First-principles data

Formula	Space group	System	Method	Remark	Result
ω-WB₂	-	Au-for-W substitution, 6.25% Au substitution	DFT (r2SCAN)	-	density of states within about 0.4 eV of the Fermi level 0.255 states/eV per atom
Ni4Cu4AlIn5	Amm2	-	DFT (r2SCAN)	-	density of states within about 0.4 eV of the Fermi level 0.377 states/eV per atom; energy of mixing from Ni2Cu2Al3 and Ni2Cu2In3 in the I4mm structure 23.17 meV/atom
B2 CoFe	Pm-3m	Mo substituting for Fe, 1 in 16	DFT (r2SCAN)	-	density of states within about 0.4 eV of the Fermi level 0.477 states/eV per atom; spin polarisation near the Fermi level -39.93 %; net spin moment of the cell 74.2 μB; largest spin moment on one atom 3.099 μB
Zr4SiC2	Cmcm	P substituting for C, 1 in 8	hybrid DFT (HSE06)	-	density of states within about 0.4 eV of the Fermi level 0.359 states/eV per atom
HfNi2Cu	I4/mmm	-	DFT (r2SCAN)	-	density of states within about 0.4 eV of the Fermi level 0.389 states/eV per atom
TaWCr2	Fm-3m	Fe substituting for Cr, 1 in 16	DFT-PBEsol	-	density of states within about 0.4 eV of the Fermi level 0.613 states/eV per atom
monoclinic Au₇Cd₂Ag	Cm	-	vdW-DF	-	density of states within about 0.4 eV of the Fermi level 0.277 states/eV per atom
cubic Cu₇BiO₁₂	Im3̄	neutral Bi antisite on the Cu site (6-fold site), supercell of 40 atoms	hybrid DFT (HSE06)	-	density of states within about 0.4 eV of the Fermi level 0.220 states/eV per atom
rhombohedral Hf₂Ta₂V₃C₇	R3m	-	DFT-PBEsol	-	density of states within about 0.4 eV of the Fermi level 0.369 states/eV per atom
Ta₄AlC₃ MAX phase	-	-	SCAN+rVV10	-	density of states within about 0.4 eV of the Fermi level 0.309 states/eV per atom
orthorhombic CSn₂Pb	Pmn2₁	-	OFR2	-	density of states within about 0.4 eV of the Fermi level 0.402 states/eV per atom
rhombohedral Zr₄SnS₈	R3̄m	-	DFT (LDA)	-	density of states within about 0.4 eV of the Fermi level 0.402 states/eV per atom
trigonal Nb₄W₂Mo₃	P3̄m1	Sc-for-Nb substitution (14-fold site), 1 out of 16	DFT-PBEsol	doubtful: the average over energy may be far from the value at the Fermi level itself, and can even change the other way	density of states within about 0.4 eV of the Fermi level 0.655 states/eV per atom
orthorhombic Sr₂Ag₄SnGe₃	C222	-	hybrid DFT (HSE06)	-	density of states within about 0.4 eV of the Fermi level 0.355 states/eV per atom
tetragonal FeIr₄Al₃	P4/mmm	neutral Fe antisite on the Al site (site 3 of 3), supercell of 32 atoms	hybrid DFT (HSE06)	-	density of states within about 0.4 eV of the Fermi level 0.369 states/eV per atom; spin polarisation near the Fermi level -23.64 %; net spin moment of the cell 24.95 μB; largest spin moment on one atom 3.727 μB
tetragonal Ag₂CuSnSe₄	I4̄	Co-for-Cu substitution, 1 out of 4	vdW-DF2	-	density of states within about 0.4 eV of the Fermi level 0.495 states/eV per atom; spin polarisation near the Fermi level 4.32 %; net spin moment of the cell 2.601 μB; largest spin moment on one atom 1.959 μB
VRh3	Pm-3m	Ta substituting for V, 1 in 8	AM05	-	density of states within about 0.4 eV of the Fermi level 0.742 states/eV per atom
orthorhombic HfFeB₄	Cmmm	-	GAM	-	density of states within about 0.4 eV of the Fermi level 0.351 states/eV per atom
Sr2TiMnSe6	P-3m1	-	hybrid DFT (HSE06)	-	density of states within about 0.4 eV of the Fermi level 0.234 states/eV per atom; spin polarisation near the Fermi level 46.57 %; largest spin moment on one atom 3.570 μB
Sn3Ge6Si	Cm	Al substituting for Ge (site 2 of 6), 1 in 18	hybrid DFT (HSE06)	-	density of states within about 0.4 eV of the Fermi level 0.140 states/eV per atom
MgPd2Cu	P4/mmm	-	HISS	-	density of states within about 0.4 eV of the Fermi level 0.164 states/eV per atom
Sr2Pt3PdAl4	P-4m2	neutral Pt vacancy (4-fold site), 30-atom cell	r²SCAN+D3(BJ)	-	density of states within about 0.4 eV of the Fermi level 0.446 states/eV per atom
tetragonal TiNi₄Al₅	P4/mmm	Ag-for-Ni substitution (site 2 of 2), 1 out of 16	r²SCAN+rVV10	-	density of states within about 0.4 eV of the Fermi level 0.468 states/eV per atom
monoclinic MoAs₂	P2₁	-	DFT (LDA)	-	density of states within about 0.4 eV of the Fermi level 0.274 states/eV per atom
Pt6Pd2Cu	P-6m2	Ir substituting for Pt (next to 3 Pd and 9 Pt), 16.7% Ir	hybrid DFT (HSE06)	-	density of states within about 0.4 eV of the Fermi level 0.817 states/eV per atom
monoclinic NbSn₂S₆	C2/m	Pb-for-Sn substitution, 1 out of 12	rev-vdW-DF2	doubtful: the cells may differ in a second way, such as a distortion that only some of them made, so their differences needn't come from the stated change	density of states within about 0.4 eV of the Fermi level 0.255 states/eV per atom
tetragonal MgZn₂Al₂	I4/mmm	-	GAM	-	density of states within about 0.4 eV of the Fermi level 0.317 states/eV per atom
tetragonal MgPt₄Pd₄	I4/mmm	neutral Pt antisite on the Pd site, supercell of 27 atoms	DFT (r2SCAN)	-	density of states within about 0.4 eV of the Fermi level 0.962 states/eV per atom
Nb3WS8	Cm	neutral S vacancy (site 7 of 8), 36-atom cell	r²SCAN-L	-	density of states within about 0.4 eV of the Fermi level 0.520 states/eV per atom
Ta2Ru5Al3	P-1	neutral Ru vacancy (site 2 of 3), 30-atom cell	hybrid DFT (HSE06)	-	density of states within about 0.4 eV of the Fermi level 0.337 states/eV per atom
rhombohedral Sc₃S₂	R3̄m	neutral S monovacancy, supercell of 35 atoms	vdW-DF3-opt2	-	density of states within about 0.4 eV of the Fermi level 0.853 states/eV per atom
NiAs-type ScTe	P6₃/mmc	W-for-Sc substitution, 5.56% W substitution	HSE12s	-	density of states within about 0.4 eV of the Fermi level 0.564 states/eV per atom